Calculated properties

With r2SCAN, we obtain for phosphorus substituted on the Cu sublattice at the symmetric (101)[010] tilt grain boundary in θ-CuAl<sub>2</sub> (1.08 solute atoms per nm²) (remark: not checked against measurements; a lower structure of the clean boundary exists; the solute's site lies off the boundary plane) an E<sub>seg</sub> (best site, relative to the matching site in bulk CuAl<sub>2</sub>, negative if bound) of -0.01 eV.